DFT results

We ran r2SCAN meta-GGA on Zr2PtGe2 [P4/mbm] and found that its mean atomic volume is 17.8 Å³/atom. We ran r2SCAN meta-GGA on Ag substituting for In (5-fold site) in Ba2Mg4In3Ga [C222] (1 in 9) and found that its N(E) within ~0.4 eV of EF is 0.556 states/eV per atom.